First-principles data

Task: estimate the r2SCAN+D3(BJ)-ATM result for RaSr2Se3 [P-3m1] (remark: without LO-TO splitting).
Answer: maximum zone-center phonon frequency (no LO-TO splitting) 181 cm⁻¹

Task: estimate the GFN1-xTB (tight binding) result for ordered Sn$_{0.1}$Ge$_{0.3}$Si$_{0.6}$ [I$\bar{4}$m2] (-3% uniaxial strain along [110], other dimensions held) (remark: without LO-TO splitting).
Answer: maximum zone-center phonon frequency (no LO-TO splitting) 488 cm⁻¹